A loss peak (mostly the O-H stretch of weakly hydrogen-bonded OH bonded to Si) in the infrared difference spectrum (after less before, reacting groups only, field normal to the surface, 20 cm-1 line width) of the step O-HfCl3* + NH3 → O-HfCl2(NH2)* + HCl (earlier: HfCl4 binds at O-H and loses Cl as HCl) on alpha-cristobalite SiO2 (101) surface carrying 4.9 × 10¹⁴ single silanols/cm² (in-plane cell area of 1.6 nm²) was studied in r2SCAN+rVV10 (remark: such values missed their lab check in r2SCAN+rVV10; the product may have lower forms), where its harmonic wavenumber equals 3783 cm-1.